First-principles data

With r²SCAN+rVV10, we obtain for Y3Sn6N11 (space group P4bm) a calculated density of 5.87 g/cm^3, an energy above the convex hull of competing phases of 331 meV atom⁻¹ and a cohesion energy of 4.63 eV/atom.
With vdW-DF-cx, we obtain for the (0001) surface of Pt3Se4 (space group R-3m) an E<sub>surf</sub> of 0.33 J/m^2.
With band alignment in G0W0 (on r²SCAN's bands), we obtain for the (30-2) surface of CdAl4P4Se (space group Cm) a G0W0 ionization potential of the most stable surface of 6.76 eV and a G0W0 electron affinity of the most stable surface of 3.88 eV.
With DFT-HSE06, we obtain for MgAl<sub>2</sub>GeN<sub>4</sub> (space group Pc, monoclinic) a smallest HSE06 direct gap between the first and second conduction bands near the band edge (up to 5 eV) of 1.72 eV.
Calculations on strontium tellurite (SrTeO<sub>3</sub>) (space group P2<sub>1</sub>/c, monoclinic) with DFT-HSE06 yield a magnetic moment per atom of 0.00 μB per atom.
With DFT-r2SCAN, we obtain for Li<sub>2</sub>NbO<sub>3</sub> (space group Immm, orthorhombic) a mean atomic volume of 9.1 Å^3/atom.
Calculations on Nb<sub>5</sub>Ga<sub>3</sub>(321) (space group I4/mcm, tetragonal) with DFT-r2SCAN yield an E<sub>surf</sub> of 2.34 J/m^2.
Calculations on defect chalcopyrite mercury gallium telluride with DFT-HSE06 yield a mean atomic volume of 32.7 Å^3/atom.
With DFT-r2SCAN, we obtain for Dy<sub>5</sub>Tl<sub>3</sub>(0001) (space group P6<sub>3</sub>/mcm, hexagonal) an E<sub>surf</sub> of 0.99 J/m^2.
Calculations on Ag<sub>6</sub>Au<sub>3</sub>Cd<sub>2</sub>(-112) (space group P-1, triclinic) with DFT-r2SCAN yield a work function Φ of 4.56 eV.
With DFT-r2SCAN, we obtain for ZrTiAl (space group P6<sub>3</sub>/mmc, hexagonal) (non-spin-polarized) a formation energy from the elements of -0.31 eV/atom.
With DFT-r2SCAN, we obtain for Pd4AgAl (space group C2/m) a calculated density of 10.29 g/cm^3, an energy above the convex hull of competing phases of 22 meV atom⁻¹, a cohesion energy of 4.25 eV/atom and a density of states at the Fermi level of 0.35 per eV per atom.
With r²SCAN+rVV10, we obtain for Cu<sub>7</sub>As (space group P-6m2, hexagonal) a magnetic moment per atom of 0.00 μB per atom.
With r²SCAN+U, we obtain for NaAlW2O8 (space group P2/c) a magnetic moment per atom of 0.00 μB per atom.
With r²SCAN+U, we obtain for SmVO<sub>3</sub>(100) (space group Pnma, orthorhombic) (remark: with the H2O split) a H<sub>2</sub>O adsorption energy at a metal or metalloid cation site of -1.98 eV.
Calculations on Ca16Al24Cr3NbO64 (space group I-4) with DFT-r2SCAN yield a largest atom-resolved magnetic moment of 0.07 μB, a magnetisation μ<sub>0M</sub> of 0.01 T, an absolute value of the spin polarization at E<sub>F</sub> of 65 % and an energy by which FM order is favored over the best competing order of 23 meV per magnetic atom.